DFT results

γ-Ge3N4 (space group Fd-3m) | PBEsol | cell volume per atom 10 Å³/atom
PtGeAs (space group F-43m) | LDA | density of states within about 0.2 eV of the Fermi energy 0.451 states/eV per atom | mean Fermi velocity ⟨v$_{F}$⟩ 7.839 10⁵ m/s | polycrystalline shear modulus in the Voigt-Reuss-Hill approximation 27.11 GPa | Young's modulus (Voigt–Reuss–Hill average) 76.53 GPa | elastic stiffness constant C$_{11}$ 190.8 GPa | elastic stiffness constant C$_{12}$ 120.3 GPa